Simulation summary

crystal; symmetry; functional; result
tetragonal NaAg₄F₅; I4/m, #87; HSE; theoretical lowest direct bandgap 1.88 eV
zinc-blende BP; F-43m; G0W0 from r2SCAN; theoretical direct–fundamental quasiparticle gap difference (G₀W₀, electron–hole interaction neglected) 2.38 eV